Simulation summary

AM05 gives Sr2HfFeO6 (Fm-3m) ((001) biaxial strain, ε = -1.6%) a near-Fermi-level density of states (DOS, window half-width ≈ 0.2 eV) of 0.358 states/eV per atom, a spin polarisation of the electronic states near the Fermi level of -99.97 % and a largest single-site spin moment (m_max) of 1.684 μ_B.